DFT results

| formula | system | theory | remark | theoretical energy gap (counting any defect levels) [eV] |
|---|---|---|---|---|
| tetragonal (P42/nmc) ZrO2 co-doped with 6.25 at.% Si and 6.25 at.% Ti (cation basis) | stress-free, Zr28Si2Ti2O64 SQS supercell, one configuration | HSE06 on r2SCAN+rVV10 geometries | not checked against measurements | 4.58 |
| Sr-doped t-ZrO2 (P42/nmc) with 3.12% cation substitution, 1.56% charge-compensating and 1.56% uncompensated O vacancies per O site | stress-free, Zr31SrO62 SQS supercell, one configuration | r2SCAN | not checked against measurements | 1.66 |